Computed values

PBEsol predicts that a (001)-cut slab of ordered ScTa<sub>0.5</sub>Nb<sub>0.5</sub>Ge (approximately 15 Å thick, with Ti on the outermost Sc sites) has a calculated bandgap of 0.00 eV.
PBEsol gives PbSn<sub>5</sub>SiO<sub>8</sub> (No. 1) (closely spaced impurity pair) (remark: doubtful: the cells may differ in a second way, such as a distortion that only some of them made, so their differences needn't come from the stated change) an E<sub>int</sub> of the pair (< 0 for attraction) of -0.093 eV.